Simulation summary

crystal  space group  theory  reflectivity for light of wavelength 450 nm [%]  reflectivity for light of wavelength 550 nm [%]  reflectivity for light of wavelength 633 nm [%]  reflectivity for light of wavelength 650 nm [%]
ZrRuAl  No. 62  r²SCAN  60  56  56  56
Ir₄SnSi₃  No. 6  r²SCAN  45  42  40  40
Sc₄NiRu₂  No. 166  r²SCAN  44  49  52  54
Y₂Rh₅ZnGa₂  No. 127  r²SCAN  45  56  59  59
Rh5GaAl4  P4/mmm  r²SCAN  44  43  46  47
Hf₄AuZn₃  No. 25  r²SCAN  42  44  52  53
La3NiSn3Ge2  P-62m  r²SCAN  55  53  57  56
PdAu₅Zn₄  No. 123  r²SCAN  64  70  77  78
SrAu2GaGe  P4/nmm  r²SCAN  56  59  53  52
NbW₅Mo₆  No. 71  r²SCAN  56  54  57  59
PbLa₃I₃  No. 214  r2SCAN+rVV10  23  27  24  23
YNi₂Si  No. 194  r²SCAN  41  52  53  52
La5Zn2Ga5  C2/m  r²SCAN  53  54  54  53
TiSiAs  P4/nmm  r²SCAN  52  50  45  45
VNi₂Pd  No. 139  r²SCAN  72  69  68  68
ScMgAl  P63/mmc  r²SCAN  60  56  56  56
SrGeP  No. 129  r2SCAN+rVV10  33  40  35  33
Ca₂Pd₃CuAs₄  No. 115  r²SCAN  27  48  62  64
Sr₂In₃Bi₃  No. 47  r2SCAN+rVV10  72  73  74  73
LaIr₂Zn₅  No. 71  r²SCAN  56  62  67  68
Sr₂Pd₄ZnSn₃  No. 115  r²SCAN  45  64  64  66
Ta2MoTe6  C2/m  r2SCAN+rVV10  40  40  38  37
Fe4Pd5Ag  P4/mmm  r²SCAN  56  59  61  61
Ca2Pt3Ga  R-3m  r²SCAN  52  65  68  68
Fe2CoPd3  Cmmm  r²SCAN  59  62  63  63
ScZr2Ni4Ge2Si2  Immm  r²SCAN  50  49  49  50
YPdZn  No. 63  r²SCAN  42  59  66  66
AcIrZn  No. 194  r²SCAN  53  59  57  57
Li6Au5Zn  C2/m  r²SCAN  71  76  80  80
dysprosium diselenide  No. 129  r²SCAN  17  28  50  53
BaPd6In6  Immm  r²SCAN  56  62  60  60
LaPd2Ag3  P6/mmm  r²SCAN  51  49  54  56